Simulation summary

TaNbO5 in Pm, +1.2% biaxial strain in the (001) plane by PBEsol -> d$_{max}$ from Ta to its first coordination shell 2.147 angstrom, out-of-plane strain normal to (001) -0.761 %
Ta$_{2}$NbC$_{3}$ in C2/m, monoclinic, +1.6% uniaxial strain along [001] by PBE -> d$_{max}$ from Ta to its first coordination shell 2.257 angstrom, mean transverse strain ε$_{trans}$ -0.374 %
Ta2NbPS10 in Pmm2 by PBEsol (remark: doubtful: the cell's symmetry or starting geometry may have kept it from a lower structure) -> d$_{max}$ from Ta to its first coordination shell 2.665 angstrom
TaNbN in Cm, monoclinic, -1.6% biaxial strain in the (001) plane by PBEsol -> d$_{max}$ from Ta to its first coordination shell 2.136 angstrom, out-of-plane strain normal to (001) 1.409 %
Ta$_{6}$NbC$_{7}$ in Immm, orthorhombic, -1% biaxial strain in the (010) plane by r²SCAN -> d$_{max}$ from Ta to its first coordination shell 2.241 angstrom, out-of-plane strain normal to (010) 0.295 %
ZrTaC$_{2}$ in Pmm2, orthorhombic, -1% biaxial strain in the (010) plane by PBE -> d$_{max}$ from Ta to its first coordination shell 2.284 angstrom, out-of-plane strain normal to (010) 0.559 %
TaVNbCN$_{2}$ in Amm2, orthorhombic, +3% biaxial strain in the (010) plane by r²SCAN -> d$_{max}$ from Ta to its first coordination shell 2.204 angstrom, out-of-plane strain normal to (010) -1.865 %
ScSr2TaO6 in Pmm2, +1.5% uniaxial strain along [100], other dimensions held by PBE (remark: doubtful) -> d$_{max}$ from Ta to its first coordination shell 2.101 angstrom